Calculated properties

Mg on Al's site next to Mg on Al's site in wurtzite AlN in P63mc (charge -1, spin 1/2, about Cs symmetry, nucleus: N with 4 Al at 1.88 to 1.90 Å, 2.94 Å from the atom with the most spin, mean of 2 alike) was studied in PBEsol on HSE06 geometries, where its ¹⁴N Fermi contact hyperfine constant equals 0.77 MHz, its ¹⁴N dipolar HFCC A_dip (A∥ = A_iso + 2A_dip) equals 1.74 MHz, its ¹⁴N nuclear quadrupole coupling constant equals 0.19 MHz and its ∫(ρ↑ − ρ↓) dV over the atom's Voronoi cell equals 0.031 electrons.